Computed values

At the r2SCAN level, orthorhombic ZrPdGe (Pnma) shows a Re(ε) at 633 nm of 4.1 and an imaginary part of the dielectric function at 633 nm of 23. According to r2SCAN, Ti4VZn (C2/m) has a principal component of the electric field gradient at the vanadium site of 4.18 ×10²¹ V/m², a η<sub>Q</sub>(V) of 0.72, a V quadrupolar coupling constant C<sub>Q</sub> (absolute value) of 5.25 MHz, a V NQR frequency ν<sub>NQR</sub> (highest line) of 1.06 MHz, a principal component of the electric field gradient at the zinc site of 3.01 ×10²¹ V/m² and a η<sub>Q</sub>(Zn) of 0.82. According to r²SCAN+rVV10, Cs3K2CuSb2 (R-3m) has an average volume per atom of 38.9 Å^3/atom. At the r2SCAN level, rhombohedral MgIn<sub>2</sub>TiO<sub>6</sub> (R3) shows a calculated minimum direct energy gap of 3.38 eV. At the r²SCAN+rVV10 level, tetragonal Sr<sub>4</sub>Pd<sub>3</sub>Bi<sub>8</sub> (P-4m2) shows a Pd 4d electron count per atom (filled states) of 9.4, a band center ε_4d − E<sub>F</sub> of occupied Pd states of -3.15 eV, a Bi 6s electron count per atom (filled states) of 1.8, a band center ε_6s − E<sub>F</sub> of occupied Bi states of -10.75 eV, a Bi 6p electron count per atom (filled states) of 3.7 and a band center ε_6p − E<sub>F</sub> of occupied Bi states of -2.17 eV. At the r2SCAN level, monoclinic Y<sub>3</sub>Ni<sub>19</sub>B<sub>10</sub> (C2/m) shows a single-crystal elastic constant C44 of 69.8 GPa, a single-crystal elastic constant C55 of 97.5 GPa, a single-crystal elastic constant C66 of 87.5 GPa, a single-crystal elastic constant C15 of 17.9 GPa, a single-crystal elastic constant C25 of -2.6 GPa and a single-crystal elastic constant C35 of -16.4 GPa. According to r2SCAN, tetragonal MnPd<sub>15</sub>Au<sub>4</sub> (P4/mmm) has an enthalpy of formation of -0.12 eV per atom. According to r2SCAN, monoclinic FrRbSnO<sub>3</sub> (C2/c) has an avg. Bader vol. (Fr) of 38.3 Å^3, an avg. Bader vol. (Rb) of 24.5 Å^3, an avg. Bader vol. (Sn) of 12.6 Å^3 and an avg. Bader vol. (O) of 17.4 Å^3. According to r²SCAN+U, triclinic SrZnNi(PO<sub>4</sub>)<sub>2</sub> (P-1) has an energy above the convex hull of 3 meV/atom and a density of 4.35 g/cm^3. At the r2SCAN level, tetragonal Mn<sub>3</sub>Pd<sub>4</sub>Ge (I4/mmm) shows a plasma energy of 3.38 eV, a r.m.s. Fermi speed of 4.61 ×10⁵ m/s, a figure of merit ρ<sub>0λ</sub> of 21.9 ×10⁻¹⁶ Ω m², a min. plasma freq. of 3.12 eV, a maximum plasma frequency of 3.51 eV and a ρλ product along the best axis of 19.9 ×10⁻¹⁶ Ω m². At the r²SCAN+rVV10 level, orthorhombic Rb<sub>3</sub>AuI<sub>2</sub> (Immm) shows a m<sub>e</sub>* (DOS) of 4.6 m_e, an electron effective density of states (Nc) at 300 K of 2.5e+20 per cm³, an energy distance from the lowest conduction band to the next of 0.49 eV, a valence-band hole effective mass of 4.5 m_e, a hole density-of-states effective mass of 6.2 m_e and a VB effective density of states at 300 K of 3.8e+20 per cm³. At the r²SCAN+rVV10 level, monoclinic C<sub>11</sub>H<sub>13</sub>N<sub>3</sub>O<sub>3</sub> (P2<sub>1</sub>) shows an electron effective mass along a of 5.2 m_e and an electron effective mass along b of 26 m_e. According to r²SCAN+U, cubic TlUF<sub>6</sub> (Fm-3m) has a net spin moment of 0.12 μB/atom. According to r2SCAN, cubic NaZn<sub>13</sub> (Fm-3c) has a wavelength of the reflectance dip of 580 nm and a reflectivity at the dip of 70 %. At the r2SCAN level, rhombohedral AuInO<sub>2</sub> (R-3m) shows an average electron effective mass of 0.41 m_e. At the r2SCAN level, trigonal ScMgAu<sub>2</sub>Al<sub>2</sub> (P-3m1) shows a free-carrier plasma energy without interband screening of 5.58 eV, a smallest principal value of unscreened ħω_p of 4.99 eV, a first (lowest) plasmon energy of 13.34 eV, a negative of the ratio of the real to the imaginary part of the permittivity at 633 nm of 0.20, a solar absorptivity of the opaque material of 40 % and a visible light transmission (VLT) through a 10 nm film of 32 %. At the r²SCAN+U level, rhombohedral Zr<sub>3</sub>VF<sub>15</sub> (R-3c) shows a VB effective density of states at 300 K of 2.6e+21 per cm³, a valence-band separation E<sub>v1</sub> − E<sub>v2</sub> within the VBM spin channel of 0.00 eV and an energy spacing ΔE between the α- and β-spin valence-band tops of 2.94 eV. According to r2SCAN, orthorhombic CaAg<sub>2</sub>Ga<sub>6</sub> (Immm) has an avg. Bader vol. (Ca) of 15.4 Å^3, an avg. Bader vol. (Ag) of 19.5 Å^3 and an avg. Bader vol. (Ga) of 20.8 Å^3. According to r2SCAN, hexagonal TmCuGe (P6<sub>3</sub>/mmc) has a principal component of the electric field gradient at the copper site of 6.53 ×10²¹ V/m², a η<sub>Q</sub>(Cu) of 0.00, a Cu quadrupolar coupling constant C<sub>Q</sub> (absolute value) of 34.7 MHz, a Cu NQR frequency ν<sub>NQR</sub> (highest line) of 17.4 MHz, a principal component of the electric field gradient at the germanium site of 0.92 ×10²¹ V/m² and a η<sub>Q</sub>(Ge) of 0.00. At the r2SCAN level, tetragonal SrAu<sub>2</sub>GaSn (I-4m2) shows a ρ × λ (worst axis) of 21.6 ×10⁻¹⁶ Ω m². According to r²SCAN+U+rVV10 shifted to the HSE06 gap, monoclinic NiICl (C2/m) has a refractive index at 589 nm nearly normal to the bc plane of 2.24, a refractive index (589 nm, 4° from c) of 2.29 and a real part of the refractive index for E ∥ b at 589 nm of 2.36. According to r²SCAN+rVV10, monoclinic SrNb<sub>4</sub>Se<sub>8</sub> (C2/m) has a 4d-projected local density of states at the Fermi level per eV per strontium atom of 0.015, a 4d-projected local density of states at the Fermi level per eV per niobium atom of 0.16 and a 4p-projected local density of states at the Fermi level per eV per selenium atom of 0.025. At the r2SCAN level, Ba2Cu(OH)6 (barium hexahydroxocuprate(II)) (P2_1/c) shows an enthalpy of formation of -1.63 eV per atom. At the HSE06 level, monoclinic C<sub>13</sub>H<sub>9</sub>NOS (P2<sub>1</sub>) shows a calculated electronic band gap of 3.29 eV.